{"formula": "SnS2", "sg": "#227", "xc": "r²SCAN", "calculated bandgap energy [eV]": 1.53, "measured": "SnS2 (P-3m1): band gap = 2.21 eV (single crystal, grown by chemical vapor transport)"}
{"formula": "Sr4BiPO", "sg": "#107", "xc": "r²SCAN+rVV10", "calculated bandgap energy [eV]": 1.41}
{"formula": "Ba2Cu2SeSF2", "sg": "#99", "xc": "r²SCAN", "calculated bandgap energy [eV]": 1.79}
{"formula": "Ba2B2O5", "sg": "#14", "xc": "r²SCAN", "calculated bandgap energy [eV]": 4.62}